Calculated properties

DFT-r2SCAN predicts that Be_i diffusion in NV (#187) has a net Bader charge of the Be atom in the transition state of 1.47 e, a magnetic moment of Be at the transition state of 0 μ_B, a transition-state relaxation volume of 10.3 Å3, a minimum Be-N distance at the transition state of 1.51 Å and a minimum Be-V distance at the transition state of 1.83 Å. DFT-r2SCAN gives Be_Ti in Al3Ti (#139) a partial charge on beryllium from Bader analysis of 0.43 e, an atomic magnetic moment of beryllium of 0 μ_B, a V_rel of -3.2 Å3 and a shortest beryllium-aluminum distance of 2.65 Å.